Simulation summary

HSEsol run on V2LaSi2C (P4/mmm, No. 123), neutral Si self-interstitial (Si_i), cell size N_atoms = 24 finished: density of states within about 0.4 eV of the Fermi energy = 0.358 states/eV per atom